4H-SiC, Mn_Si center, 4H polytype, charge -1, spin 2, on the quasi-cubic site of Si, about Cs symmetry, nucleus: Si with 4 C at 1.85 to 1.90 Å, 3.12 Å from the atom with the most spin, mean of 2 alike by HSE (remark: the isotropic part lacks core polarization) -> isotropic ²⁹Si hyperfine coupling a -9.62 MHz, axial ²⁹Si hyperfine coupling b (A∥ = a + 2b) -0.71 MHz
atomic O adlayer on Si-terminated C54-TiSi2(111), 1.36 nm² cell by rev-vdW-DF2 (remark: the surface itself rearranges; lies above a mixture of thinner and denser layers in rev-vdW-DF2) -> work function (2.2 per nm²) 4.86 eV, mean Bader charge per adsorbate (2.2 per nm²) -1.46 e, work function (4.4 per nm²) 4.92 eV, mean Bader charge per adsorbate (4.4 per nm²) -1.48 e, work function (6.6 per nm²) 5.27 eV, mean Bader charge per adsorbate (6.6 per nm²) -1.49 e
pristine TiN(100) against an amorphous SiO2 surface carrying 4.1 OH groups per nm², initial uptake of tricarbonyl(trimethylenemethane)ruthenium after the inhibitor butanethiol (100 Pa; a full layer wherever it stays), precursor at 10 Pa by transition-state theory on rev-vdW-DF2//r²SCAN+rVV10 (no better than guessing on published processes) (remark: this method missed its lab check on sticking probabilities; first steps on ideal surfaces, not a film's selectivity; one patch of a glass that a learned potential made; the limits are for a further step that takes 1 s or no time; the reference surface relaxed to a lower form; the slab has a lower form; this approach missed its lab check on selectivity; uptake on TiN(100) may be too low) -> lower limit of log10 of the uptake rate on TiN(100) over that on SiO2 (250 °C) -47.6, lower limit of log10 of the uptake rate on TiN(100) over that on SiO2 (350 °C) -40.1, upper limit of log10 of the uptake rate on TiN(100) over that on SiO2 (250 °C) -45.2, upper limit of log10 of the uptake rate on TiN(100) over that on SiO2 (350 °C) -36.0
amorphous Al2O3 with 7.2 OH groups/nm², N atom (in C12H31N4W; bonded to C and W; one of 2 alike) of reacted W(NtBu)2(NMe2)2 (turned into C12H31N4W (with H from the slab, on O)), coverage 0.45 per nm² by HSE06 ΔSCF on r²SCAN+rVV10 geometries (remark: its lab check passed, but had no case like this; one small patch, and a learned potential made the glass; the surface is metastable, as it has a lower form; other products may be lower) -> core-level N 1s binding energy (from the vacuum level of the adsorbate-free surface, calibrated to one measured line) 402.72 eV
diamond cubic Si (space group Fd-3m), S on Si's site by r²SCAN with HSE06 band edges (remark: unreliable, as a larger cell changes the relaxation energy greatly) -> mean phonon energy (electron capture at charge +2) 41 meV
shorted capacitor of wurtzite Al0.67Sc0.33N (0001) on Pt(111) and under Al(111), 8 cation planes thick, ordered alloy with zigzag chains of the rarer cation, fcc Pt and fcc Al strained to fit the film, abrupt single-domain model, polarized toward the top interface, at the interface that the polarization points toward by r²SCAN+rVV10 (remark: not checked against measurements) -> areal density of contacts from the film's Al to the electrode's Al 3.6 per nm², shortest length of contacts from the film's Al to the electrode's Al 2.77 Å, mean length of contacts from the film's Al to the electrode's Al 2.77 Å, areal density of contacts from the film's Sc to the electrode's Al 10.9 per nm², shortest length of contacts from the film's Sc to the electrode's Al 3.13 Å, mean length of contacts from the film's Sc to the electrode's Al 3.15 Å
gaseous As(OMe), name: methoxoarsenic by ωB97M-V without VV10//ωB97X-D3(BJ) (remark: not checked against measurements) -> mean static electronic polarizability 7.48 Å³
atomic molybdenum adsorbed on Si-terminated Mo3Si(110) by r²SCAN+rVV10//rev-vdW-DF2 (remark: the same calculation in rev-vdW-DF2 missed its lab check) -> formation energy (against Mo(s)) 1.27 eV
Si3N4/Si(001), Si atom (bonded to 4 Si at 2.37 to 2.50 Å; 2.4 Å from the defect's centre; 2.3 Å into the Si from the interface) at a Si vacancy with added 2 H (charge -1; spin moment 1 μB; 4.3 Å into the Si from the interface) in a stack by r²SCAN ΔSCF on HSE06 geometries (remark: atoms' shifts narrowly missed their lab check; one small model of the interface; the mean of any spin-split line; the frozen core made Si's shifts 12% too large in test molecules) -> core-level Si 2p binding-energy shift (relative to the same atom without the defect) -0.34 eV
zinc-blende GeSi (space group F-43m), Mn on Ge's site by r²SCAN with HSE06 band edges (remark: less sure for a partly filled d or f shell; a charge may not be stable; this method missed its lab check) -> transition level above valence band (+1/0) 0.04 eV, transition level below conduction band (+1/0) 1.05 eV, transition level above valence band (-1/-2) 1.02 eV, transition level below conduction band (-1/-2) 0.07 eV
reaction Ge(SiCl3)Cl3(g) + e⁻ → Ge(SiCl3)Cl2⁺(g) + Cl(g) + 2e⁻ by B2GP-PLYP-D3(BJ)//ωB97X-D3(BJ) (remark: not checked against measurements) -> thermochemical threshold energy at 0 K 11.53 eV
antipolar Pbca HfO2 co-doped with 12.5% Gd and 6.25% Ge on the cation sublattice and charge-compensated by 3.12% vacancies on the O sublattice, stress-free, one quasi-random Hf26Gd4Ge2O62 cell by HSE06 on r²SCAN+rVV10 geometries (remark: not checked against measurements; a more distorted form of the stress-free antipolar phase is lower; 4f levels left out) -> calculated band gap (counting any defect levels) 5.3 eV